According to N12, trigonal PtTeS (P3m1) (remark: doubtful: it includes the strain energy of another functional's geometry) has an excess enthalpy over a mechanical mixture of P-3m1 PtS2 and P-3m1 PtTe2 of 63.46 meV per atom.